rhombohedral KIrSe<sub>2</sub> in #166; GW (G0W0 from HSE06); theoretical smallest direct gap 2.221 eV